According to HSE06 hybrid DFT, Tc on Si's site in 4H-SiC [P63mc] (4H polytype, charge 0, spin 1/2, on the quasi-cubic site of Si, about C1 symmetry, nucleus: Si with 4 C at 1.88 to 1.90 Å, 3.02 Å from the atom with the most spin) (remark: the isotropic part lacks core polarization) has a ²⁹Si A-tensor principal component of least magnitude of -45.3 MHz, a ²⁹Si hyperfine parameter A_2 (principal values ordered by magnitude) of -46.0 MHz and a largest-magnitude principal value of the ²⁹Si hyperfine tensor of -56.1 MHz.